formula & case & theory & remark & thermodynamically stable charge state for E$_F$ at the GaN valence band maximum [e] & stable defect charge state at E$_F$ = E$_C$ of GaN [e] \\
\hline
complex of one nitrogen vacancy and 2 fluorine atoms near the interface of Si$_3$N$_4$ on the polar surfaces of GaN & Si$_3$N$_4$/GaN interface #2 (N-polar, (000$\bar{1}$)), 1.4 Å on the amorphous Si$_3$N$_4$ side & TASK & one site in one model; shallow levels aren't counted & 2 & -1 \\
nitrogen on the oxygen site near the interface of SiO$_2$ on polar-face GaN & interface 1 between GaN (Ga face, (0001)) and amorphous SiO$_2$, 2.3 Å into the SiO$_2$, 2 Si nearest neighbours & DFT-r2SCAN & one site in one model; shallow levels aren't counted & 0.00 & -1 \\